compound & case & method & remark & Hirshfeld magnetic moment of Na [Bohr magnetons] & M_tot [Bohr magnetons] \\
\hline
one sodium atom on an unsupported 1T-TiS2 monolayer with two sulfur vacancies, one on each side, at the closest possible distance & where it lands & r2SCAN+rVV10 & the spin state depends on the k-mesh & 0.01 & 4.99 \\
lone Na atom on substrate-free pristine single-layer graphene & where it lands & r2SCAN+rVV10 & the spin state depends on the k-mesh & 0.00 & 0 \\
one sodium atom on an unsupported 1T-HfS2 monolayer with two sulfur vacancies, one on each side, at the closest possible distance & at its deepest site & r2SCAN+rVV10 & the spin state depends on the k-mesh & 0.00 & 1 \\
one Na atom on a free-standing 1H-WS2 sheet with an O impurity on one S site of the upper surface & where it lands from above & r2SCAN+rVV10 & the spin state depends on the k-mesh & 0.00 & 1 \\